PBEsol run on ScBi2FeO6 [R3], +1.5% uniaxial strain along [0001], other dimensions held (remark: not the ground state) finished: net magnetic moment = 0.50 μB/atom
HSE06 run on TiVHf2O8 [Pmm2] finished: net magnetic moment = 0.08 μB/atom
PBEsol run on Ni2PtCo2 [R3m], (11-20) biaxial strain, ε∥ = +3.6%, ε⊥ = 0 finished: net magnetic moment = 1.00 μB/atom
LDA run on Al2CuCo [P4/mmm], uniaxial [001] strain of +3% finished: net magnetic moment = 0.00 μB/atom